Computed values

Crystal; Symmetry; Case; Method; Remark; Result
NiZnSn2; #164; (10-10) surface plane, 11.0 Å thick film; PET-OMat-S (machine-learned potential); -; γ_surf 0.73 J/m2
lithium sodium carbonate (NaLiCO3); #12; -; HSE06@PBE; -; calculated bandgap 6.26 eV
Bi4AsTe4Cl; #12; 2D sheet, 1L nanosheet; PBE+D3(BJ); -; "mean distance to the closest neighbouring atom 3.019 Å; thickness d from the bottommost to the topmost atom 7.302 Å; cell length a 4.258 Å; b-axis lattice constant 7.383 Å"
Rb3KSe2Br12; P-4m2; -; GGA-PBE; -; electron effective mass 0.42 m₀
InAl2As2Sb; #44; H_i^{0} defect, 30-atom supercell; GGA-PBEsol; doubtful; "total magnetization of the cell 0.101 Bohr magnetons; largest atomic spin magnetic moment 0.002 Bohr magnetons"
W2SSe3; #10; 2D sheet, 2L; rev-vdW-DF2; -; ionisation energy 5.39 eV
Ba2PCl; #166; S_Cl defect, sublattice concentration 1/7; GGA-PBEsol; -; energy of substitution 1.40 eV
zirconia (ZrO2); #68; N_O defect, 25% N doping, -3.6% biaxial strain in the (110) plane; PBE0; doubtful; "total magnetization of the cell 0.001 Bohr magnetons; largest atomic spin magnetic moment 0.000 Bohr magnetons"
molybdenum (Mo); #229; (110) surface plane, 11.1 Å thick film; GGA-PBEsol; -; mean density of states in a window of roughly ±0.2 eV centred on EF 0.819 states/eV per atom
MgCd2Zn3O6; C2; -; r2SCAN+D3(BJ)-ATM; -; electron effective mass 0.18 m₀
In2BAlN4; I-4; -; PET-MAD-S 1.6+D3(BJ) (machine-learned potential); -; atomic volume 11.0 Å3/atom
Cd4ZnSe4S; #8; -; GGA-PBEsol; -; "ρ 5.507 g/cm3; mean distance to the closest neighbouring atom 2.521 Å; cell length a 13.93 Å; b-axis lattice constant 4.170 Å; cell length c 10.30 Å; lattice parameter β (conventional cell) 119.5 degrees"